{"formula": "a-HfO2 with an OH site density of 6.7 sites/nm²", "case": "reaction O-H* + Hf(MeCp)2Me2 → O-Hf(MeCp)Me2* + MeCpH (Hf(MeCp)2Me2 = dimethylbis(methylcyclopentadienyl)hafnium) at a full inhibitor layer of acetylacetone (enol) (bound by Hacac + OH* → C5H7O2* + H2O; 3.3 per nm²), less one molecule per cell,, cell footprint 1.19 nm², gas pressure set to 10 Pa", "xc": "transition-state theory on optB88-vdW//r2SCAN+rVV10", "remark": "not checked against measurements; from a constrained structure, not a true saddle; one patch of a glass that a learned potential made; the final products' energy is unknown; with estimated vibrations", "log10 of the net rate per site in s⁻¹, ignoring competing reactions (150 °C)": -38.2, "log10 of the net rate per site in s⁻¹, ignoring competing reactions (250 °C)": -31.4, "log10 of the net rate per site in s⁻¹, ignoring competing reactions (350 °C)": -26.8}
{"formula": "bare W(110) surface", "case": "reaction Y(MeCp)3 → C18H20Y* + H* (by C-H scission; Y(MeCp)3 = tris(methylcyclopentadienyl)yttrium) at a full inhibitor layer of (dimethylamino)trimethylsilane (bound by SiMe3(NMe2) → SiC5H14N* + ½ H2; 2.0 per nm²), less one molecule per cell,, surface cell area 1.48 nm²", "xc": "r2SCAN+rVV10", "remark": "not checked against measurements", "transition-state energy (relative to the separated reactants) [eV]": -1.48, "activation barrier (from the adsorbed state) [eV]": 1.12, "shift of the transition-state energy by the inhibitor (inhibited less uninhibited surface, each at its best site) [eV]": 2.30, "reaction energy (from the separated reactants to the adsorbed products) [eV]": -2.74}